Formula; Symmetry; Theory; Result
Ba2NiMnO6; Fm-3m; r²SCAN+U; volume 13 Å³ per atom
VMnFeAl; F-43m; r2SCAN; bulk modulus 116 GPa
ScNbMn2Ge2; Pmn21; PBE; volume 16 Å³ per atom
Sr2MnBi2; P-6m2; r2SCAN; energy of formation -0.7 eV per atom
SbBO3; Pc; r²SCAN+D4; computed band gap 3.7 eV
K2CuTaS4; Fddd; HSE06; energy of formation -1.2 eV per atom
LuScF6; Fm-3m; DD-r²SCANH with spin-orbit coupling; computed band gap 13.2 eV
Li3Ag2FeCl8; C2/m; r²SCAN+U; "largest atomic moment 4.03 μB; magnetisation 0.00 T; lead of parallel spins over the best other order -31 meV per magnetic atom"